Formula & Space group & Theory & Remark & ΔH$_{mix}$ relative to BP (F$\bar{4}$3m) and AlP (F$\bar{4}$3m) [meV atom⁻¹] \\
\hline
Al1 B1 P2 & P$\bar{4}$m2, no. 115 & GGA-PBEsol & doubtful: the cell and its end members may not have kept one structure & 260.1 \\